Calculated properties

| Formula | Symmetry | Case | Method | Result | expt. |
|---|---|---|---|---|---|
| PtNa2H2F8 | C2/m | - | r²SCAN | bulk modulus 34 GPa | - |
| Al7Cu5Th | Imm2 | - | r2SCAN, from the Fermi surface | mean plasma frequency 3.86 eV | - |
| Mo16Hf16C31S | R3m | NM calculation | r²SCAN | formation energy -0.52 eV per atom | - |
| Cd4MgTe5 | R3m | - | the study of doping limits (r2SCAN+rVV10, against HSE06's band edges) | p-type doping limit above the valence-band top -0.06 eV; n-type doping limit below the conduction-band bottom -0.147 eV | - |
| CuAu-ordered GaAlAs2 | P-4m2 | - | r²SCAN | formation energy -0.54 eV per atom | - |
| ZnSe | - | - | r2SCAN+rVV10 | density 5.33 g/cm³; energy above competing phases -494 meV/atom; cohesive energy 3.01 eV/atom | density 5.266 g/cm³, cohesive energy 2.58 eV per atom (heats of formation) |
| 10H-ZnS | - | - | HSE06 | calculated band gap 3.39 eV | ZnS (phase not stated): band gap 3.7 eV (0 K) |
| Y3C | Immm | (010) slab | r2SCAN+D4 | surface energy 0.93 J/m² | - |
| Sr2BaO3 | P-3m1 | - | PBE0 | volume 18.4 Å³ per atom | - |
| AlZn2V | P4/mmm | (111) slab | r²SCAN | work function 4.59 eV | - |
| PtNdSi | I4_1md | - | r²SCAN | density 9.53 g/cm³; energy above competing phases -59 meV/atom; states at Fermi level 0.66 per eV per atom | - |
| Zr7Ge(P2O7)8 | P-1 | - | PBE0 | density 3.03 g/cm³; energy above competing phases 15 meV/atom | - |
| Sb3Se4 | C2/m | - | r2SCAN+rVV10 | magnetic moment 0.00 μB per atom | - |
| TaTi2Pb27O33 | P1 | - | r2SCAN+rVV10 | formation energy -1.56 eV per atom | - |
| Mg6Ba2Ge3 | P-62m | - | r²SCAN | density 3.67 g/cm³; energy above competing phases 49 meV/atom; cohesive energy 2.77 eV/atom; states at Fermi level 0.36 per eV per atom | - |
| Zr4Cu3 | I4/mmm | - | r²SCAN | elongation of the equilibrium shape 1; flatness of the equilibrium shape 1.08; share of the equilibrium shape on its main form of face 40 %; mean surface energy of the equilibrium shape 1.799 J/m²; formation energy of a 5 nm particle 0.137 eV per atom; sphericity of the equilibrium shape 0.96 | - |